Relaxed structures from a DFT study of CoCp2 adsorbed on Si(100)-(2×1), with one OH and one H on each dimer, and every OH on the same side of the row

They can include metastable forms and reference structures, such as a clean host or a free molecule. Learned potentials proposed many of the starting structures, and made any amorphous part.

A slab (C10CoH34O4Si56, net moment 1 μB), relaxed in r2SCAN+rVV10 with the first 32 atoms held:
105
Lattice="10.8715 0 0 0 10.8715 0 0 0 32" pbc="T T F"
H 0.806 0.806 5.006
H 6.239 0.804 5
H 1.912 1.912 5.006
H 7.35 1.914 5
H 3.524 3.524 5.006
H 8.957 3.522 5
H 4.63 4.63 5.006
H 10.068 4.632 5
H 0.804 6.239 5
H 6.242 6.242 5.006
H 7.348 7.348 5.006
H 1.914 7.35 5
H 3.522 8.957 5
H 8.959 8.959 5.006
H 4.632 10.068 5
H 10.066 10.066 5.006
Si 0 0 5.928
Si 5.436 0 5.928
Si 2.718 2.718 5.928
Si 8.154 2.718 5.928
Si 0 5.436 5.928
Si 5.436 5.436 5.928
Si 2.718 8.154 5.928
Si 8.154 8.154 5.928
Si 4.077 1.359 7.287
Si 9.513 1.359 7.287
Si 1.359 4.077 7.287
Si 6.795 4.077 7.287
Si 4.077 6.795 7.287
Si 9.513 6.795 7.287
Si 1.359 9.513 7.287
Si 6.795 9.513 7.287
Si 8.133 0.025 8.644
Si 5.463 2.703 8.644
Si 10.848 2.737 8.644
Si 8.169 5.409 8.644
Si 2.697 5.461 8.643
Si 0.027 8.138 8.644
Si 5.409 8.176 8.643
Si 2.733 10.845 8.644
Si 1.347 1.347 9.925
Si 4.086 4.088 9.922
Si 6.778 6.784 9.919
Si 9.522 9.524 9.923
Si 6.803 1.367 10.08
Si 9.505 4.067 10.079
Si 1.365 6.801 10.079
Si 4.069 9.508 10.08
Si 2.745 2.692 11.206
Si 8.173 8.127 11.2
Si 10.861 0.007 11.28
Si 5.426 5.442 11.277
Si 5.439 0 11.455
Si 8.159 2.712 11.502
Si 0.004 5.428 11.451
Si 2.722 8.149 11.498
Si 1.446 3.986 12.65
Si 6.874 9.421 12.648
Si 4.02 1.422 12.717
Si 6.724 4.145 12.744
Si 9.441 6.844 12.699
Si 1.29 9.579 12.745
Si 9.573 1.292 12.8
Si 4.136 6.731 12.793
Si 2.227 0.512 13.936
Si 4.926 3.216 13.945
Si 3.18 4.895 13.947
Si 7.655 5.945 13.939
Si 5.967 7.683 13.948
Si 10.353 8.63 13.917
Si 8.613 10.318 13.943
Si 0.534 2.25 13.951
H 2.616 0.162 15.337
H 5.28 2.835 15.347
H 8.045 5.593 15.339
H 10.688 8.221 15.313
O 0.173 2.772 15.488
O 2.528 5.145 15.462
O 5.593 8.219 15.478
O 7.965 10.555 15.465
H 2.354 8.314 15.715
H 0.725 3.505 15.788
H 6.18 8.921 15.789
H 2.88 5.856 16.015
H 0.032 10.716 16.041
H 8.561 0.02 16.147
C 2.409 8.18 16.785
C 10.87 10.608 17.115
H 0.844 6.653 17.208
H 3.916 9.718 17.381
H 9.407 8.961 17.453
C 1.611 7.322 17.57
C 3.22 8.95 17.682
H 1.573 1.182 17.765
C 10.101 9.685 17.854
C 0.849 0.43 18.038
Co 1.246 9.284 18.164
C 1.969 7.525 18.953
C 3.009 8.482 19.01
C 10.45 9.838 19.244
C 0.526 0.011 19.359
H 1.528 7.012 19.794
H 3.485 8.861 19.9
H 10.035 9.262 20.057
H 0.994 0.355 20.267

A slab (C10CoH34O4Si56, net moment 1 μB), relaxed in r2SCAN+rVV10 with the first 32 atoms held:
105
Lattice="10.8715 0 0 0 10.8715 0 0 0 32" pbc="T T F"
H 0.806 0.806 5.006
H 6.239 0.804 5
H 1.912 1.912 5.006
H 7.35 1.914 5
H 3.524 3.524 5.006
H 8.957 3.522 5
H 4.63 4.63 5.006
H 10.068 4.632 5
H 0.804 6.239 5
H 6.242 6.242 5.006
H 7.348 7.348 5.006
H 1.914 7.35 5
H 3.522 8.957 5
H 8.959 8.959 5.006
H 4.632 10.068 5
H 10.066 10.066 5.006
Si 0 0 5.928
Si 5.436 0 5.928
Si 2.718 2.718 5.928
Si 8.154 2.718 5.928
Si 0 5.436 5.928
Si 5.436 5.436 5.928
Si 2.718 8.154 5.928
Si 8.154 8.154 5.928
Si 4.077 1.359 7.287
Si 9.513 1.359 7.287
Si 1.359 4.077 7.287
Si 6.795 4.077 7.287
Si 4.077 6.795 7.287
Si 9.513 6.795 7.287
Si 1.359 9.513 7.287
Si 6.795 9.513 7.287
Si 8.134 0.025 8.644
Si 5.464 2.702 8.644
Si 10.848 2.737 8.644
Si 8.17 5.409 8.644
Si 2.698 5.461 8.643
Si 0.028 8.138 8.643
Si 5.41 8.176 8.643
Si 2.734 10.845 8.644
Si 1.348 1.348 9.925
Si 4.087 4.089 9.922
Si 6.78 6.785 9.92
Si 9.524 9.524 9.923
Si 6.804 1.367 10.079
Si 9.507 4.068 10.079
Si 1.367 6.802 10.079
Si 4.071 9.508 10.08
Si 2.746 2.693 11.206
Si 8.175 8.129 11.2
Si 10.863 0.007 11.279
Si 5.428 5.443 11.276
Si 5.441 0.001 11.455
Si 8.16 2.712 11.501
Si 0.006 5.429 11.45
Si 2.725 8.15 11.498
Si 6.878 9.423 12.65
Si 4.022 1.424 12.716
Si 1.449 3.989 12.651
Si 6.726 4.145 12.743
Si 9.445 6.845 12.699
Si 1.293 9.581 12.745
Si 9.576 1.293 12.798
Si 4.141 6.732 12.793
Si 2.23 0.515 13.934
Si 0.536 2.252 13.949
Si 4.928 3.217 13.944
Si 3.184 4.898 13.947
Si 7.66 5.944 13.938
Si 5.973 7.682 13.948
Si 10.357 8.631 13.918
Si 8.618 10.32 13.943
H 2.622 0.165 15.334
H 5.283 2.836 15.346
H 8.049 5.593 15.338
H 10.691 8.224 15.316
O 0.169 2.775 15.485
O 2.537 5.154 15.463
O 5.605 8.215 15.48
O 7.979 10.558 15.47
H 2.375 8.321 15.694
H 0.718 3.509 15.787
H 6.196 8.911 15.794
H 2.891 5.87 16.008
H 0.045 10.721 16.033
H 8.576 0.04 16.142
C 2.448 8.199 16.765
C 0.039 10.636 17.109
H 0.882 6.688 17.236
H 3.964 9.743 17.318
H 9.457 8.996 17.517
C 1.657 7.358 17.577
C 3.272 8.98 17.639
H 1.639 1.21 17.691
C 10.163 9.725 17.886
C 0.918 0.467 17.995
Co 1.31 9.324 18.152
C 2.044 7.569 18.95
C 3.082 8.527 18.977
C 0.626 0.074 19.333
C 10.54 9.908 19.265
H 1.617 7.065 19.803
H 3.573 8.912 19.857
H 10.143 9.351 20.099
H 1.119 0.432 20.223
